First-principles data

| crystal | symmetry | functional | average distance d_avg from Sb to the 4 nearest atoms [angstrom] |
|---|---|---|---|
| bismuth antimonate (BiSbO4) | P1 | r²SCAN | 2.048 |
| BiSb3S4O4 | Amm2 | r²SCAN | 2.250 |
| CuGe2Sb2As | Cm | r²SCAN | 2.645 |
| MgGeSb2O8 | C2/m | HSE | 1.879 |